First-principles data

Q: What does MN15-L give for orthorhombic K2NaSbS2Se2 (Fmm2)?
A: The hole mass (harmonic mean over directions) is 1.223 m_e.

Q: What does PBEsol give for tetragonal KCo2P2 (I4/mmm)?
A: The lowest optical phonon at the zone centre (negative if imaginary) is 117.1 cm⁻¹.

Q: What does TASK give for Sr3In4O9 (R3) (on the lattice of Sr3Lu4O9)?
A: The calculated smallest direct gap is 3.077 eV.

Q: What does DSH give for tetragonal Ga3BP4 (P-4m2) ((001) biaxial strain, ε∥ = +2.25%, ε⊥ = 0)?
A: The calculated band gap is 1.56 eV.